First-principles data

Within rev-vdW-DF2, SiCl4 adsorbed on Co/Si-terminated CoSi(100) precovered with 2.6 acac per nm² (1.56 nm² cell, acac: acetylacetonate) is found to have a largest Cl-Si bond length inside the adsorbate of 2.04 Å.